Computed values

formula  symmetry  system  theory  result
diamond-cubic Ge  Fd-3m  Al on Ge's site next to Ga on Ge's site  HSE06  net spin moment (charge -2) 0 μB
ordered RuSe$_{0.5}$S$_{1.5}$  P2$_{1}$  (001) slab, SeS-terminated, with 2 Ru beneath  r²SCAN  surface energy 1.13 J/m2